DFT results

When tetragonal SrMgZn [P4/nmm, No. 129] is calculated with r2SCAN, the cell volume per atom is 28.1 Å3/atom.